[r2SCAN+U] tetragonal TiMnMg30O32 (space group P4/mmm, #123): nearest neighbours (Mg–O) = 2.05 Å, nearest neighbours (Mn–O) = 2.16 Å, nearest neighbours (Ti–O) = 2.16 Å
[r2SCAN+rVV10] monoclinic TiTeS (space group P21/m, #11): nearest neighbours (Ti–S) = 2.39 Å, nearest neighbours (Ti–Te) = 2.79 Å
[r²SCAN] orthorhombic Al4PdRuY2 (space group Amm2, #38): nearest neighbours (Pd–Al) = 2.56 Å, nearest neighbours (Ru–Al) = 2.56 Å, nearest neighbours (Y–Ru) = 2.81 Å, nearest neighbours (Y–Pd) = 2.86 Å
[r2SCAN+rVV10] monoclinic CuYKBr6 (space group C2, #5): nearest neighbours (Cu–Br) = 2.44 Å, nearest neighbours (Y–Br) = 2.71 Å, nearest neighbours (K–Br) = 3.24 Å
[r²SCAN] orthorhombic Cu3RhCa4 (space group Pmm2, #25): nearest neighbours (Cu–Cu) = 2.41 Å, nearest neighbours (Rh–Cu) = 2.48 Å, nearest neighbours (Ca–Rh) = 2.93 Å, nearest neighbours (Ca–Cu) = 2.98 Å
[r²SCAN] hexagonal Sn3Au7Gd3 (space group P63/m, #176): nearest neighbours (Au–Sn) = 2.77 Å, nearest neighbours (Gd–Au) = 2.98 Å
[r²SCAN] rhombohedral CoLa2Ba (space group R-3m, #166): nearest neighbours (La–Co) = 2.78 Å, nearest neighbours (Ba–Ba) = 4.14 Å
[r²SCAN] PdIn2Ga3 (space group P63/mmc): nearest neighbours (Ga–Ga) = 2.69 Å, nearest neighbours (Pd–Ga) = 2.74 Å, nearest neighbours (In–Ga) = 3.17 Å
[r²SCAN] SrPb2OsO6 (space group P21/c): nearest neighbours (Os–O) = 1.90 Å, nearest neighbours (Pb–O) = 2.43 Å, nearest neighbours (Sr–O) = 2.46 Å
[r²SCAN] orthorhombic Ta2Bi2PbO9 (space group Cmcm, #63): nearest neighbours (Ta–O) = 1.87 Å, nearest neighbours (Bi–O) = 2.21 Å, nearest neighbours (Pb–O) = 2.53 Å
[r²SCAN] Zr5Ta (space group Cm): nearest neighbours (Zr–Ta) = 2.95 Å, nearest neighbours (Zr–Zr) = 3.03 Å
[r2SCAN+rVV10] Tl5Te2I (space group I4/mcm): nearest neighbours (Tl–Te) = 3.22 Å, nearest neighbours (Tl–I) = 3.35 Å